amorphous InGaZnO4, In atom (bonded to 5 O; 3.18 Å from the defect) at an O vacancy holding two H (charge +2; as one H on metal and a hydroxyl; the missing O was bonded to 3 In and 1 Ga; nearest metals In at 2.1 Å, In at 2.2 Å, Ga at 2.3 Å, In at 2.4 Å and Ga at 3.4 Å); DFT-r2SCAN (remark: not checked against measurements; a learned potential made the glass; without the cell's charged background, about 0.2 eV higher per unit of positive charge; with the core hole its sign may differ); initial-state In 1s core-level binding energy shift relative to the In average in the defect-free film: -0.17 eV; In 1s binding energy shift in the initial-state approximation, relative to the same atom without the defect: -0.17 eV